Simulation summary

## sp²-bonded a-BN, reaction B-N + NH3 → B-NH2 + H-N of one molecule with one B-N bond, at one 1.51 Å bond picked for a low transition state and for a low product, with the attacked B bonded to 3 N, and the leaving N to 3 B at angles of 105° and 135° to the bond, before the molecule comes
r²SCAN+rVV10 results
remark: the glass is a bond-switching model
net Bader charge of the boron atom under attack: 2.28 e
Bader effective charge of the departing N atom: -2.23 e

## borophosphosilicate glass with three B and two P to 14 Si (modelled as Si28B6P4O75), reaction B-O + HF → B-F + H-O of one molecule with one B-O bond, at one 1.36 Å bond picked as typical, with the attacked B bonded to 3 O, and the leaving O to 1 B and 1 Si at an angle of 124° to the bond, in the product
r²SCAN+rVV10 results
remark: the glass is a bond-switching model; the attacked bond doesn't fully break
net Bader charge of the boron atom under attack: 2.46 e
Bader effective charge of the departing O atom: -1.48 e
Bader charge of the molecule-derived F: -0.86 e
Bader charge on the transferred H atom: 0.68 e

## amorphous SiBCN with 8% H (modelled as Si28B24N54C8H10), reaction B-N + HF → B-F + H-N of one molecule with one B-N bond, at one 1.51 Å bond picked as typical, with the attacked B bonded to 2 N and 1 C, and the leaving N to 1 B and 2 Si at angles of 124° and 140° to the bond, in the product
r²SCAN+rVV10 results
remark: the glass is a bond-switching model; the attacked bond doesn't fully break
net Bader charge of the boron atom under attack: 2.25 e
Bader effective charge of the departing N atom: -1.87 e
Bader charge of the molecule-derived F: -0.88 e
Bader charge on the transferred H atom: 0.39 e

## borosilicate glass with a 4:15 molar ratio of boron to silicon (model composition Si30B8O72), reaction B-O + HF → B-F + H-O of one molecule with one B-O bond, initial state with the molecule next to a single representative bond, d(B–O) = 1.36 Å, ∠B–O–Si = 143°, attacked B bonded to 3 O, leaving O to 1 B + 1 Si
r²SCAN+rVV10 results
remark: the glass is a bond-switching model
net Bader charge of the boron atom under attack: 2.44 e
Bader effective charge of the departing O atom: -1.63 e
Bader charge of the molecule-derived F: -0.78 e
Bader charge on the transferred H atom: 0.75 e